Computed values

crystal; symmetry; system; functional; remark; result
hexagonal BeZn2STe2(10-10) surface; P63mc; d_slab = 6.9 Å; hybrid DFT (HSE06); -; E_surf 0.23 J/m2
tetragonal ScZrSi; P4/nmm; neutral vacant zirconium site (VZr), 24-atom supercell, referenced to the pure elements; vdW-DF2; doubtful: it includes the strain energy of another functional's geometry; formation energy E_f 0.80 eV
orthorhombic Ti4Ag5Au; Amm2; -; N12; -; "density of states within about 0.4 eV of the Fermi energy 1.170 states/eV per atom; spin polarisation of the electronic states near the Fermi level 2.93 %; highest spin magnetic moment among all atomic sites 0.381 μ_B"
Ca3Mg4; P63/m; (0001) surface, 10.9 Å film; DFT (r2SCAN); doubtful; density of states within about 0.2 eV of the Fermi energy 0.828 states/eV per atom